Calculated properties

We ran r²SCAN on InAu$_{2}$Mg$_{3}$ (#26) and found that its R(450 nm) is 74 %, its R(550 nm) is 72 %, its R(633 nm) is 79 % and its R(650 nm) is 80 %.
When SrBi2SnS6 (R3) is calculated with r²SCAN+rVV10, the bulk elastic modulus is 59 GPa.
We ran r²SCAN+rVV10 shifted to the HSE06 gap on C12H9InO6 (Pmc21) and found that its long-wavelength limit of the optical refractive index n$_{∞}$ is 1.89, its ion-clamped dielectric constant is 3.56, its refractive index n (λ = 589 nm) is 1.97, its long-wavelength birefringence is 0.536, its optical anisotropy Δn (589 nm) is 0.658 and its Abbe value is 12.
When Li$_{2}$B$_{4}$O$_{7}$ (#110) is calculated with r²SCAN, the V$_{zz}$ at the Li nucleus is 0.125 ×10²¹ V/m², the (V$_{xx}$ − V$_{yy}$)/V$_{zz}$ at the Li site is 0.93, the magnitude of C$_{Q}$(Li) is 0.121 MHz and the maximum lithium nuclear quadrupole resonance (NQR) frequency is 0.069 MHz.
When Ir$_{2}$Hf (#12) is calculated with r²SCAN, the minimum Hf–Ir interatomic distance is 2.75 angstrom and the d$_{NN}$(Ir–Ir) is 2.76 angstrom.
When Ru$_{3}$NiTi$_{4}$ (#47) is calculated with r²SCAN, the shear modulus μ is 97.3 GPa, the Young's modulus (Y) is 253 GPa, the Poisson's ratio ν is 0.30, the density ρ is 8.08 g/cm3, the bulk modulus B is 210 GPa and the universal anisotropy index A^U is 0.06.
When PdPbTeO$_{6}$ (#163) is calculated with r²SCAN with spin–orbit coupling, the r²SCAN energy gap with spin-orbit interaction is 1.51 eV.
We ran r²SCAN on NiHf$_{4}$Ge$_{4}$ (#12) and found that its imaginary part of the interband dielectric function at 3 eV is 14 and its imaginary part of the interband dielectric function at 5 eV is 13.